Calculated properties

r2SCAN+U gives a random solid solution of (Fe0.75Ga0.25)2O3 (#167) a mean nearest-neighbor Fe–O bond distance of 2.03 angstrom and a mean nearest-neighbor Ga–O bond distance of 2.01 angstrom. r2SCAN with HSE06 band edges gives a S_i center in AgScS2 (#164) a zero-phonon line (ZPL) for hole capture at q = -2 of 1.27 eV and a lattice relaxation energy for hole capture by the -2 charge state of 1.04 eV.